Simulation summary

Crystal; Space group; System; Method; Result
orthorhombic TaMoGeSi3; Amm2; (001)-plane biaxial strain: -0.75%; DFT (PBEsol); "density of states N(E) averaged over approximately EF ± 0.2 eV 0.268 states/eV per atom; E_strain 2.235 meV per atom; mean in-plane stress (negative in compression) -3.295 GPa"
tetragonal RhNiCu; I4mm; (001)-plane biaxial strain: +1%; rSCAN; "density of states N(E) averaged over approximately EF ± 0.2 eV 0.937 states/eV per atom; Fermi velocity averaged over the Fermi surface 3.547 10⁵ m/s; DOS spin polarization near EF -58.11 %; max. atomic spin moment ms 0.822 μ_B"
hexagonal Pt6TiSi2; P-6; -; SCAN; density of states N(E) averaged over approximately EF ± 0.2 eV 0.202 states/eV per atom
trigonal Sn2SSe3; P3m1; at the lattice parameters of W2SSe3; DFT-LDA; density of states N(E) averaged over approximately EF ± 0.2 eV 0.558 states/eV per atom